Computed values

According to DFT (r2SCAN), an O atom (neighbours Zn at 1.98 Å (which has 4 O), Zn at 1.99 Å (4 O), In at 2.10 Å (5 O), In at 2.38 Å (6 O); 2.43 Å from the defect) at an O vacancy (charge +1; the missing O was bonded to 1 In and 2 Zn; nearest metals Zn at 1.7 Å, Zn at 2.2 Å, In at 2.2 Å, Zn at 2.8 Å and In at 3.2 Å) in amorphous indium gallium zinc oxide with an atomic ratio of In:Ga:Zn = 1:1:2 (remark: not checked against measurements; a learned potential made the glass; it may ionize in a larger cell; this form is never the stable one in HSE06) has an isotropic component of the ¹⁷O hyperfine tensor of -38.9 MHz, a smallest-magnitude principal value of the ¹⁷O hyperfine tensor of -32.0 MHz, a ¹⁷O hyperfine principal value (intermediate in magnitude) of -32.1 MHz and a ¹⁷O hyperfine coupling A$_{zz}$ (largest-magnitude principal value) of -52.7 MHz.
According to optB88-vdW//rev-vdW-DF2, O atom transfer from adsorbed cyclo[C(CH$_{2}$CH$_{3}$)(O)CHCHCHCH] to the Co(0001) surface to leave adsorbed EtCp (remark: not checked against measurements) has a Δ$_{r}$E for separately adsorbed species of -1.07 eV.
According to optB88-vdW//rev-vdW-DF2, the reaction CO* → C* + O* on Rh(111) precovered with 4.0 CHC per nm² (1.01 nm² cell) (remark: the same calculation in rev-vdW-DF2 missed its lab check on clean surfaces' barriers; the surface itself rearranges; the barrier may be too high, as the path starts above the reactants' lowest state; the layer rearranges into a higher form than its reference, and a lower one may exist) has an activation energy from the adsorbed reactant of 3.58 eV.
At the DFT (r2SCAN) level, V_O near the Al$_{2}$O$_{3}$/4H-SiC(0001) interface (3.1 Å into the amorphous Al2O3 from interface 2, the C face, (000-1), of 4H-SiC against Al2O3, at a site bonded to 3 Al, Fermi level at the VBM of 4H-SiC, against O2 molecules) (remark: one site in one model; a lower structure may be missing; not checked against measurements) shows a formation energy of the +2 charge state of 4.04 eV.